Computed values

molybdenum(VI) fluoride (MoF6) (space group R-3, #148), in the ReF6 lattice by HSE06+D3(BJ) → computed band-gap energy 6.18 eV
O9Pb3SnTi2 (space group Cm, #8), uniaxially strained by -4.5% along [001], zero transverse strain by HSEsol → computed band-gap energy 3.36 eV
ClCs6FH4 (space group C2/m, #12) by evGW0@r2SCAN → computed band-gap energy 5.49 eV
tungsten tetrabromide oxide (WOBr4) (space group I4, #79) by B3PW91 → computed band-gap energy 2.14 eV